Formula  Space group  Case  Functional  Remark  Result
monoclinic Ru5Si (ruthenium silicide)  P2/m, monoclinic  -  HSEsol  -  DOS within ~0.4 eV of EF 0.721 states/eV per atom
LaScNi2Sn2  P-3m1  +1.5% shear strain between [11-20] and [0001]  r2SCAN  without LO-TO splitting  ω_max(Γ) 231 1/cm